DFT results

Crystal; Space group; Case; experimental value; Theory; Static dielectric constant ε_0
Au2InAsS4; P1, no. 1; on the lattice of InAu2AsSe4; -; DFT (r2SCAN); 9.6
GaCuC4PN3; R3m, no. 160; -; -; DFT (PBEsol); 3.6
BeZn3STe3; R3m; -; -; DFT (PBEsol); 10.7
CsInBr3; Imm2; -3% biaxial strain in the (001) plane; -; DFT (r2SCAN); 4.9
ferroelectric NbLiO3; -; +2.4% shear strain between [0001] and [1-100]; unstrained NbLiO3 (R3c): static permittivity 28 (single crystal, 298 K, component along modulating field); DFT (PBEsol); 38.1
InKO2; R-3m, no. 166; -; -; PBEsol+D4; 10.3
Sr3Se2Te; P-3m1, no. 164; -; -; DFT (PBEsol); 11.7
K2RbFrOBr2; I4mm, no. 107; -; -; DFT (r2SCAN); 7.2